We ran r²SCAN+rVV10 on one NO molecule in FSG dielectric (SiOF) with [F] = 7 at.% (Si36F8O68) (bottleneck of one cell, d(center–nearest atom) = 2.49 Å in the unperturbed host, guest–host d_min = 2.58 Å for N···F) (remark: the glass is a bond-switching model; the search can miss sites where the gas takes an electron or reacts) and found that its hop length is 2.6 Å, its maximum net displacement of a glass atom in the jump over the barrier is 0.3 Å, its single-hop migration barrier from the shallower site (coarser settings) is 0.04 eV and its E_TS − E(deeper site) for that single hop at coarser settings is 0.24 eV.

When hexafluoroacetylacetone (enol) adsorbed on β-Si3N4(0001) with 6.0 F and 6.0 NH per nm² (undissociated, 0.67 molecules/nm²) is calculated with rev-vdW-DF2//r²SCAN+rVV10 (remark: not checked against measurements), the adsorption energy (negative if bound) is -0.48 eV.

We ran rev-vdW-DF2 on AlMe3 adsorbed on bare Ag(111) (undissociated, 0.87 molecules/nm²) (remark: the same calculation in r2SCAN+rVV10 missed its lab check) and found that its energy of adsorption from one-half of an isolated hexamethyldialuminum molecule is -0.19 eV.

When the reaction SiH2(SiH3)-SiH3 + HF (Si-Si cleavage, aqueous, Si cluster model) (no further explicit waters, etchant at 1 mol/L, direct path with no adduct) is calculated with B3LYP-D4/C-PCM (remark: this method missed its lab check), the G(top) − G(bottom) at 25 °C for the two points that set the ωB97M-V barrier is 183.3 kJ/mol.

When Ir3ScB (Pm-3m, cubic) (structure optimized with r2SCAN) is calculated with LAK, the mean Fermi velocity v_F is 4.78 ×10⁵ m/s.

When a Cd_{Ga} center in wurtzite gallium(III) nitride (charge state -1) is calculated with PBEsol (partly with r²SCAN force constants) + T-matrix (remark: not checked against measurements; the defect's scattering is probably a little low; a weak resonance can come from the cell's size), the phonon-scattering resonance frequency f_res is 3.1 THz.

When the reaction MoO2Cl* → MoO2* + Cl* (further dissociation; following MoO2Cl2 → MoO2Cl* + Cl*; the grafted Mo is bonded to three Pt of the surface) on pristine Pt(111) surface (1.07 nm² simulation cell) is calculated with transition-state theory on RPBE//r²SCAN+rVV10 (remark: not checked against measurements; its electronic state is in doubt), the base-10 logarithm of the barrier-crossing rate constant in s⁻¹ at 100 °C is 3.1, the base-10 logarithm of the barrier-crossing rate constant in s⁻¹ at 200 °C is 5.2, the base-10 logarithm of the barrier-crossing rate constant in s⁻¹ at 300 °C is 6.5 and the base-10 logarithm of the barrier-crossing rate constant in s⁻¹ at 400 °C is 7.4.

We ran RPBE//rev-vdW-DF2 on the reaction C2* → 2 C* on Mo(110) precovered with 10.7 O per nm² (1.12 nm² cell) (remark: the layer rearranges into a higher form than its reference, and a lower one may exist; the layer has a lower arrangement that the search missed) and found that its activation barrier relative to the adsorbed reactant is 0.83 eV.

When the reaction [C6H4N3]* + Ru(EtCp)2 → EtCp* + [C6H4N3]Ru(EtCp) (Ru(EtCp)2 = bis(ethylcyclopentadienyl)ruthenium) at a full inhibitor layer of benzotriazole (bound by benzotriazole + OH* → C6H4N3* + H2O; 2.1 per nm²) on amorphous SiO2 surface with an OH density of 4.1 nm⁻² (1.45 nm² supercell, gas pressure 10 Pa) is calculated with transition-state theory on r²SCAN+rVV10 (remark: not checked against measurements; a higher saddle may lie on the way; from a constrained structure, not a true saddle; one patch of a glass that a learned potential made; the slab has a lower form; with estimated vibrations), the log10 of the prefactor of the reaction from the adsorbed state in s⁻¹ at 250 °C is 11.1 and the lg(k/s⁻¹) for the reaction starting from the adsorbed state, 250 °C is -32.2.

We ran rev-vdW-DF2 on the band of the torsion of SH bonded to Ge (one mode per cell) on (SH + H)/Ge(100)-(2×1) with one pair on every dimer and all pairs oriented alike along the row (slab model with a cell area of 1.3 nm²) (remark: not checked against measurements) and found that its absolute IR intensity A per cell (E-field perpendicular to the surface) is 0.1 km/mol.

We ran transition-state theory on r²SCAN+rVV10 on the reaction MoCl5 → MoCl4* + Cl* at a full inhibitor layer of pivalic acid (bound by tBuCOOH → C5H9O2* + ½ H2; 3.9 per nm²) on bare TiN(100) slab (1.78 nm² supercell, gas pressure 10 Pa) (remark: not checked against measurements; an unconfirmed saddle; each molecule is taken to wait as the bound ion; the adsorbed precursor is ionized, so this holds only at about one per cell; the reference layer relaxed to a lower form; with estimated vibrations) and found that its Arrhenius activation energy of the reaction from the adsorbed state at 400 °C is 1.48 eV, its log10 of the prefactor of the reaction from the adsorbed state in s⁻¹ at 400 °C is 10.8, its lg(k/s⁻¹) for the reaction starting from the adsorbed state, 400 °C is -0.3 and its base-10 logarithm of the per-site forward rate in s⁻¹ at 400 °C, assuming no reverse reaction is -2.0.

We ran r²SCAN+rVV10 on the reaction [C4H9S]* + MoCl5 → Cl* + [C4H9S]MoCl4 at a full inhibitor layer of butanethiol (bound by BuSH + OH* → C4H9S* + H2O; 2.7 per nm²), less one molecule per cell, on amorphous TiO2 surface with an OH density of 4.1 nm⁻² (1.46 nm² periodic slab model) (remark: not checked against measurements; in the adsorbed product the ligand only bridges to the surface; one patch of a glass that a learned potential made) and found that its reaction energy from the separated reactants to the adsorbed products is -1.45 eV.

We ran r²SCAN+rVV10//rev-vdW-DF2 on zinc-blende AlP (F-43m) (remark: not checked against measurements; has imaginary modes) and found that its harmonic formation enthalpy at 298 K relative to solid Al and black P is -0.730 eV per atom.

When the perovskite compound BaTiO3 ((001)-oriented film under -2% biaxial strain, space group P4mm, pseudocubic setting with a ≤ b) is calculated with LDA (remark: not checked against measurements), the average a-axis polar displacement of titanium atoms is 0.000 Å, the mean polar displacement Δ_Ti along b is 0.000 Å and the c component of the average Ti polar displacement is 0.165 Å.

When conversion of surface-bound cyclo[CCHCHCHCHCH] to cyclo[CCCHCHCHCH] by O adatoms, with OH* as co-product, on Ru(10-11) is calculated with harmonic transition-state theory on rev-vdW-DF2 (remark: this method missed its lab check on barriers), the log10 of the forward rate constant in s⁻¹ at 200 °C, per site at unit coverages is -1.8, the log10 of the forward rate constant in s⁻¹ at 300 °C, per site at unit coverages is 0.9, the log10 of the forward rate constant in s⁻¹ at 400 °C, per site at unit coverages is 2.8 and the log10 k_b (s⁻¹ per site, unit coverages) at 300 °C is 3.8.

We ran ωB97M-V/SMD//B3LYP-D4 on Si-N bond breaking by F⁻(aq) in SiCN modeled as a Si(OH)3-NHSi(CH3)3 cluster (3 additional explicit water molecules, 1 M etchant, associative mechanism) (remark: this method missed its lab check; ωB97M-V's Si-N barriers are far below those from measured etch rates) and found that its largest free energy barrier at 25 °C measured from the reactants or any preceding minimum is 68.5 kJ/mol, its log10 of the per-bond transition state theory rate in s⁻¹ at 25 °C in 1 M etchant is 0.8 and its log_10 of the per-bond second-order Eyring rate constant (M⁻¹ s⁻¹) at 25 °C in the dilute limit is 0.8.

We ran rev-vdW-DF2 on CH2NH2 adsorbed on Al-terminated Al3Ta(110) (remark: this method missed its lab check) and found that its reaction energy to form it from the gases CH4, NH3 and H2 is 0.31 eV.

We ran r²SCAN+rVV10 on single Ti adatom on a freestanding 1T-ZrS2 monolayer (remark: such values missed their lab check) and found that its (0/−1) acceptor level above the valence band is 1.54 eV, its (0/−1) acceptor level below the conduction band is 0.00 eV, its vacuum-referenced (0/-1) charge transition level is -5.26 eV, its (−1/−2) double acceptor level above the valence band is 1.82 eV, its (−1/−2) double acceptor level below the conduction band is -0.28 eV and its vacuum-referenced (-1/-2) charge transition level is -4.98 eV.

We ran DD-RSH-CAM on Ba on Hf's site in monoclinic HfO2 (P21/c) and found that its Ba–O nearest-neighbour bond length for charge 0 is 2.34 Å, its Ba displacement from the ideal lattice site, charge state 0 is 0.33 Å, its Ba–O nearest-neighbour bond length for charge -1 is 2.34 Å, its Ba displacement from the ideal lattice site, charge state -1 is 0.42 Å, its Ba–O nearest-neighbour bond length for charge -2 is 2.32 Å and its Ba displacement from the ideal lattice site, charge state -2 is 0.23 Å.

When the reaction EtCpH* → (EtCp)* + H* on Si-terminated CoSi2(111) (EtCpH: 1-ethylcyclopentadiene) is calculated with r²SCAN+rVV10//rev-vdW-DF2 (remark: the same calculation in rev-vdW-DF2 missed its lab check), the activation barrier relative to the adsorbed reactant is 0.94 eV and the transition-state energy referenced to the vapour-phase reactant is -0.54 eV.

When the etch step *Al + *NH2 + HCl(g) → *Al-Cl + NH3(g) (HCl turning NH2 into NH3) on NH2/NH3-terminated AlN(0001) (3:1 ratio, all topmost Al sites occupied) (lateral cell size: 1.00 nm²) is calculated with r²SCAN+rVV10 (remark: not checked against measurements; a higher saddle may lie on the way; a lower path may exist; the polar slab has an unscreened field; the saddle covers only a later part of the step; the saddle covers only part of the step; the saddle may be that of another motion), the E(TS) − E(adsorbed products) is 1.38 eV.

We ran r²SCAN ΔSCF on HSE06 geometries on an O atom (bonded to 2 Al at 1.75 to 1.91 Å and 1 In at 2.21 Å; 2.5 Å from the defect's centre; 0.9 Å into the amorphous Al2O3 from the interface) at an O vacancy (charge 0; 0.1 Å into the amorphous In3GaZn2O8 from the interface) in a stack of amorphous Al2O3 on amorphous In3GaZn2O8 (remark: atoms' shifts narrowly missed their lab check; one small model of the interface; not converged with the cell's size) and found that its XPS binding-energy shift of O 1s from the same atom's defect-free value is 0.42 eV.

When SiH2I2 adsorbed on Si-terminated C54-TiSi2(111) is calculated with rev-vdW-DF2 (remark: this method missed its lab check; a pose with a barely broken bond is lower; some starts fell apart, so it may be short-lived), the adsorption energy E_ads (negative = bound) is -0.52 eV and the reaction energy to form it from the gases HI, SiH4 and H2 is -1.86 eV.

When a free-standing 1.78 nm thick (111) film of Ir (Fm-3m) (8 atomic layers, with 7.8 H atoms/nm² adsorbed in an ordered layer on the top face) is calculated with RPBE on rescaled r²SCAN geometries (remark: not checked against measurements), the adsorption energy per H atom relative to ½ H2 (negative = bound, no ZPE) is -0.35 eV.

When the gas-phase dissociation RuO2Br2⁻ → RuO2Br⁻ + Br is calculated with ωB97M-V//ωB97X-D3(BJ) (remark: not checked against measurements), the dissociation energy at 0 K is 1.84 eV.

We ran r²SCAN+rVV10 on a free-standing (011) slab of polar orthorhombic (Pca21) Hf0.5Zr0.5O2 with 8 cation layers (c-axis polarization, alternating hafnium and zirconium planes, H2O uptake of 2 per 37 Å² per side) (remark: not checked against measurements; it may have no barrier to the lower form; only metastable) and found that its average M–(μ_2-OH) bond length at the P− surface is 2.19 Å, its ⟨q_Bader⟩ for OH coordinated by 2 cations on the negative polar face is -0.71 e, its average bond length of H2O coordinated to 1 cation on the negatively polarized surface is 2.24 Å and its mean Bader charge on H2O bonded to 1 cation at the negative polar face is 0.03 e.

We ran r²SCAN on an O vacancy filled by one H in amorphous In-Ga-Zn oxide, In:Ga:Zn atomic ratio 3:1:2 (charge: +1, H–Zn bond: 1.66 Å, H–In bond: 2.02 Å, nearest O to H: 2.58 Å) (remark: a learned potential made the glass; this method's wavenumbers just missed their lab check) and found that its highest harmonic wavenumber of H is 1526 cm^-1 and its Q_B(H) is -0.48 e.

We ran optB88-vdW//rev-vdW-DF2 on P2 on Si-terminated Mo3Si(110) (remark: the same calculation in rev-vdW-DF2 missed its lab check; a bond is so stretched that an adsorbate may be little more than its pieces) and found that its formation energy referenced to gas-phase PH3 and H2 is -2.28 eV.

We ran harmonic transition-state theory on r²SCAN+rVV10//rev-vdW-DF2 on the cyclo[CH(SiI3)CHCHCHCH](a) → Cp(a) + SiI3(a) step on a NiSi(111) slab with mixed Ni–Si termination (remark: the same calculation in rev-vdW-DF2 missed its lab check on barriers) and found that its 200 °C forward rate constant, log10(k/s⁻¹) is 5.6, its 300 °C forward rate constant, log10(k/s⁻¹) is 7.0, its 400 °C forward rate constant, log10(k/s⁻¹) is 7.9, its log10 k_b (s⁻¹ per site, unit coverages) at 300 °C is -4.1 and its log10 of the fraction of gas-phase collisions with the surface that lead to reaction at 300 °C is 0.0.

When a Zn_{Y} center in Al3YN4 (Cm, monoclinic) (atomically ordered alloy) is calculated with DD-RSH-CAM, the Zn–N nearest-neighbour bond length for charge +1 is 1.94 Å, the Zn displacement from the ideal lattice site, charge state +1 is 0.48 Å, the Zn–N nearest-neighbour bond length for charge 0 is 2.01 Å, the Zn displacement from the ideal lattice site, charge state 0 is 0.18 Å, the Zn–N nearest-neighbour bond length for charge -1 is 2.01 Å and the Zn displacement from the ideal lattice site, charge state -1 is 0.05 Å.

When the reaction [C2H5O]* + Mo(PhEt)2 → [C2H5O]Mo(PhEt)* + PhEt (Mo(PhEt)2 = bis(ethylbenzene)molybdenum) at a full inhibitor layer of ethanol (bound by EtOH + OH* → C2H5O* + H2O; 5.4 per nm²) on amorphous Al2O3 surface with an OH density of 7.2 nm⁻² (1.11 nm² periodic slab model) is calculated with r²SCAN+rVV10 (remark: an unconfirmed saddle; one patch of a glass that a learned potential made; the slab has a lower form), the q_B(reacting O, TS) from Bader charge analysis is -1.31 e and the q_B(reacting Mo, TS) from Bader charge analysis is 1.27 e.

We ran HISS on self-trapped holes (a peroxide at charge +2) in amorphous In-Zn oxide (In:Zn = 1:5) (on atoms within a few Å of an O site at the top of the valence band, originally bonded to Zn at 1.97 Å, Zn at 1.98 Å, Zn at 2.09 Å, In at 2.10 Å) (remark: a learned potential made the glass; not checked against measurements, and a related check on crystals missed; one site in one model) and found that its (+2/0) transition level below the conduction band is 1.88 eV and its (+2/0) transition level above the valence band is 1.15 eV.